Calculated properties

Calculations on the reaction Zr(NMe2)4 → C8H23N4Zr* + H* (by C-H scission; Zr(NMe2)4 = tetrakis(dimethylamido)zirconium) at a full inhibitor layer of acetic acid (bound by AcOH → C2H3O2* + ½ H2; 7.4 per nm²), less one molecule per cell, on pristine W(110) (1.48 nm² supercell, gas pressure 10 Pa) with transition-state theory on r2SCAN+rVV10 (remark: not checked against measurements; a product has no bond to the surface, and might desorb; an unconfirmed saddle; assumes that the H is carried off; with estimated vibrations) yield a log10 of the net turnover frequency in s⁻¹ at 150 °C, neglecting competing reactions of -22.9, a log10 of the net turnover frequency in s⁻¹ at 250 °C, neglecting competing reactions of -19.9 and a log10 of the net turnover frequency in s⁻¹ at 350 °C, neglecting competing reactions of -17.8.
Calculations on the reaction [C2H3O2]* + Hf(NMe2)4 → NMe2* + [C2H3O2]Hf(NMe2)3* (Hf(NMe2)4 = tetrakis(dimethylamido)hafnium) at a full inhibitor layer of acetic acid (bound by AcOH → C2H3O2* + ½ H2; 6.7 per nm²) on pristine Cu(111) (1.48 nm² supercell, gas pressure 10 Pa) with transition-state theory on r2SCAN+rVV10 (remark: not checked against measurements; a lower path may exist; from a constrained structure, not a true saddle; the final products' energy is unknown; with estimated vibrations) yield a log10 of the net turnover frequency in s⁻¹ at 150 °C, neglecting competing reactions of -32.8, a log10 of the net turnover frequency in s⁻¹ at 250 °C, neglecting competing reactions of -27.5 and a log10 of the net turnover frequency in s⁻¹ at 350 °C, neglecting competing reactions of -24.0.
Calculations on the reaction O-H* + HfCl4 → O-HfCl3* + HCl at a full inhibitor layer of 3-hexyne (bound by hexyne + H* → C6H11*; 2.8 per nm²), less one molecule per cell, on OH-covered Cu2O(100) (5.6 bridging OH per nm²), a model for native Cu oxide (1.43 nm² supercell, gas pressure 10 Pa) with transition-state theory on optB88-vdW//r2SCAN+rVV10 (remark: not checked against measurements; an unconfirmed saddle; other bonds change too; with estimated vibrations) yield a log10 of the net turnover frequency in s⁻¹ at 150 °C, neglecting competing reactions of 4.2, a log10 of the net turnover frequency in s⁻¹ at 250 °C, neglecting competing reactions of 4.1 and a log10 of the net turnover frequency in s⁻¹ at 350 °C, neglecting competing reactions of 4.1.
Calculations on the reaction HfCp2Cl2 → Hf(C5H5)2Cl* + Cl* (HfCp2Cl2 = dichlorobis(cyclopentadienyl)hafnium) at a full inhibitor layer of (dimethylamino)trimethylsilane (bound by SiMe3(NMe2) → SiC5H14N* + ½ H2; 1.9 per nm²), less one molecule per cell, on pristine Ru(0001) (1.57 nm² supercell, gas pressure 10 Pa) with transition-state theory on r2SCAN+rVV10 (remark: not checked against measurements; from a constrained structure, not a true saddle; the product can fall back, so it assumes a further step that takes 1 s; with estimated vibrations) yield a log10 of the net turnover frequency in s⁻¹ at 150 °C, neglecting competing reactions of 1.4, a log10 of the net turnover frequency in s⁻¹ at 250 °C, neglecting competing reactions of 1.3 and a log10 of the net turnover frequency in s⁻¹ at 350 °C, neglecting competing reactions of 1.1.